Simulation summary

Compound	System	Theory	Remark	Result
amorphous GeO₂ network	reaction Ge-O + HBr → Ge-Br + H-O of one molecule with one Ge-O bond, for one representative 1.76 Å Ge–O bond, attacked Ge coordinated by 4 O, leaving O by 2 Ge, Ge–O–Ge angle 116°	r²SCAN on r²SCAN+rVV10 geometries	barely checked against measurements; a learned potential made the glass; probably about 0.2 eV too low, to judge by coupled cluster on molecules; the highest of 2 saddles; the attacked bond doesn't fully break	ETS (vs. free gas + empty glass) 0.86 eV; activation barrier ΔE‡ referenced to the molecule's most stable precursor state at the bond 0.56 eV
clean (110) face of InP	reaction Zn(CH3)2(g) → ZnCH3* + CH3* (dissociative adsorption; ZnCH3 goes to the P atom and CH3 to the In atom) at two top atoms that face each other across a trough (bare In and bare P), surface cell area 1.47 nm²	rev-vdW-DF2//r²SCAN+rVV10	r2SCAN+rVV10 missed its lab check on barriers	transition-state energy relative to the adsorbed state 0.13 eV; saddle-point energy relative to the separated reactants -0.50 eV; activation energy for the back reaction 0.16 eV; overall kinetic barrier (largest cumulative energy climb between any state and a later one) 0.13 eV
an isolated pair of neutral Lu and Ta atoms	lowest electronic state found, the interaction energy over the bare nuclei's repulsion	scalar-relativistic r²SCAN	not checked against measurements; lacks spin-orbit coupling, which matters here	screening function φ(1.8 Å) 8.59e-05; screening function φ(2 Å) -1.39e-06; screening function φ(2.2 Å) -3.91e-05
N at the Σ7 (321)[-111] symmetric tilt grain boundary in fcc Cu	one solute atom per 0.96 nm²	DFT (r2SCAN)	only its sign was checked against measurements	change in ideal work of separation per segregant atom, Rice-Wang thermodynamic model, segregant remaining at its as-fractured site (negative if embrittling) -0.37 eV; W_sep(segregated) − W_sep(clean), as-cleaved solute position -0.06 J/m2